Bi3GaO6 (Cmc21); r²SCAN; Ga 4p orbital occupancy per atom: 0.8; Ga 4p-band center vs. VBM (occupied states): -3.64 eV; O 2p orbital occupancy per atom: 5.0; O 2p-band center vs. VBM (occupied states): -2.51 eV
Rb$_6$BaI$_8$ (Fm$\bar{3}$m); r2SCAN+rVV10; Rb 4p orbital occupancy per atom: 6.0; Rb 4p-band center vs. VBM (occupied states): -9.36 eV; Ba 5p orbital occupancy per atom: 6.0; Ba 5p-band center vs. VBM (occupied states): -11.63 eV; I 5p orbital occupancy per atom: 5.8; I 5p-band center vs. VBM (occupied states): -0.47 eV